First-principles data

formula, symmetry, case, method, remark, ΔE_f [eV]
rutile magnesium difluoride, -, "neutral vacancy on the magnesium sublattice, under +1.5% of biaxial strain in the (001) plane, 24-atom cell, F-rich", DFT (PBE), -, 1.97
dicopper oxide, "Cmme, #67", "neutral lithium in an interstitial position, under +2.4% of biaxial strain in the (110) plane, 24-atom cell, O-rich", WC, doubtful: it includes the strain energy of another functional's geometry, -0.15
W₃MoS₄Se₄, "P1, #1", "neutral vacancy on the selenium sublattice (site 4 of 4), 24-atom cell, from the pure elements", MACE-MPA-0+D3(BJ) (machine-learned potential), -, 2.69
Sn₃SiO₈, "Cmmm, #65", "neutral vacancy on the oxygen sublattice (next to 1 Si), 24-atom cell, from the pure elements", DFT (PBE), -, 3.64
TaNbAl₆, "C2/m, #12", "neutral vacancy on the aluminum sublattice (next to 8 Al, 1 Nb and 3 Ta), 24-atom cell, from the pure elements", DFT (PBEsol), -, 2.82
CoAgAl₂, "P4/mmm, #123", "neutral vacancy on the cobalt sublattice, 32-atom cell, from the pure elements", DFT (PBEsol), -, 0.95
yttrium orthoniobate, "P2/c, #13", "neutral vacancy on the oxygen sublattice (4-fold site), 24-atom cell, from the pure elements", SCAN, doubtful: it includes the strain energy of another functional's geometry, 6.19
In4P3Sb, P3m1, "neutral In vacancy (site 3 of 4), 32-atom cell, from the pure elements", PBE+D3, doubtful: it includes the strain energy of another functional's geometry, 3.46